Computed values

Calculations on a 1T-HfS2-monolayer-supported Al5 cluster (most stable isomer not lying flat on the surface) with r²SCAN+rVV10 yield a shortest Al-Al distance in the cluster of 2.50 Å, a shortest distance to a surface S atom of 2.30 Å, a Σq_Bader over the cluster atoms of 3.64 e, a total Hirshfeld spin moment of the cluster of 0.6 Bohr magnetons and an energy to detach the cluster from the support with its shape held frozen (positive if bound) of 4.32 eV.